{"formula": "wolframite-type scandium orthoniobate(110) slab", "sg": "P2/c", "case": "3.7-Å-thick slab", "xc": "HSE06", "surface energy [J/m2]": 1.09}
{"formula": "La3CuO6", "sg": "P2/m", "case": "(110) surface, 9.5 Å film", "xc": "PBEsol", "surface energy [J/m2]": 0.74}
{"formula": "Sn3P4(11-20) slab", "sg": "R-3m", "case": "10.2-Å-thick slab", "xc": "PBEsol", "surface energy [J/m2]": 0.54}
{"formula": "ScGeO", "sg": "P4/nmm", "case": "(100) surface, 9.2 Å film", "xc": "mBEEF", "remark": "doubtful: it includes the strain energy of another functional's geometry", "surface energy [J/m2]": 1.04}